Computed values

At the r2SCAN level, Ag$_{5}$Al$_{3}$ (P$\bar{1}$) shows an electrons per atom (filled shells, Ag 4d) of 9.8, a band centre from the Fermi level (filled shells, Ag 4d) of -5.56 eV, an electrons per atom (filled shells, Al 3p) of 2.5 and a band centre from the Fermi level (filled shells, Al 3p) of -3.98 eV.